Pt₄Sn in C2/c, monoclinic / r²SCAN / length of lattice vector a 6.825 Å / b-axis length 15.10 Å / lattice constant c 3.920 Å